Computed values

formula & space group & system & method & remark & result \\
\hline
WMoSi2 & P4mm & Mn substituting for Mo, 1 in 8 & DFT-HSE06 & - & density of states within about 0.4 eV of the Fermi level 0.272 states/eV per atom \\
CuNb$_2$Si$_2$ & Immm & - & DFT-HSE06 & - & computed band gap 0.00 eV \\
FHfS$_2$Tl(010) & P2$_1$/m & slab thickness = 12.7 Å & HISS+SOC & - & computed band gap 2.50 eV \\
Rh$_5$Zn & P4/mmm & - & DFT-PBEsol & - & bulk modulus 254 GPa \\
FeIr$_2$Pd & R$\bar{3}$m & - & TM & - & computed band gap 0.00 eV \\
Ge7C & P-43m & neutral C vacancy, 32-atom cell & DFT-PBEsol & - & density of states within about 0.4 eV of the Fermi level 0.312 states/eV per atom \\
CsHgNdSe$_3$ & Cmcm & potassium substituting for cesium, 1 out of 6 & DFT-r2SCAN & - & net spin moment of the cell 18 μB; largest spin moment on one atom 2.770 μB \\
2H-tantalum disulfide & - & carbon substituting for sulfur, 1 out of 16 & HSE06+D3(BJ) & - & density of states within about 0.4 eV of the Fermi level 0.340 states/eV per atom \\
Ti6Bi2P & P-62m & (10-10) surface, 12.5 Å film & DFT-r2SCAN & - & mean distance to the nearest neighbour 2.587 Å; distance between the film's outermost nuclei 10.77 Å; shortest distance between two atoms 2.450 Å \\
FeMg$_2$Rh$_4$Zr & P4/mmm & indium substituting for magnesium (site 2 of 2), 1 out of 8 & MACE-MPA-0 (machine-learned potential) & - & substitution energy 0.17 eV \\
Mo$_3$S$_4$Te$_4$V & Pm & arsenic substituting for tellurium (site 3 of 4), 1 out of 8 & HSE06+D3(BJ) & doubtful: the cell isn't fully relaxed & substitution energy 0.56 eV \\
BiPSc$_2$(11$\bar{2}$0) & P6$_3$/mmc & slab thickness = 5.7 Å & HSEsol+SOC & - & computed band gap 0.15 eV \\
AgRh$_2$Zn$_3$ & Cmmm & neutral silver on the zinc site (14-fold site), calculated in a cell of 24 atoms & DFT-r2SCAN & - & mean outward shift of the defect site's first shell of neighbours 0.024 Å; largest shift of a host atom 0.100 Å \\
ordered Cd$_{0.375}$Zn$_{0.625}$Te & Pmm2 & neutral vacant tellurium site (site 5 of 6), 32-atom supercell, elemental reference states & DFT-PBEsol & - & formation energy 2.53 eV \\
Co$_2$Cu$_2$Ni$_3$Ru & C2/m & - & SevenNet-l3i5 (machine-learned potential) & - & volume 11.5 Å³/atom \\
La$_2$Ni$_4$P$_3$ & I$\bar{4}$m2 & - & DFT (LDA) & doubtful: it includes the strain energy of another functional's geometry & formation energy -0.93 eV/atom \\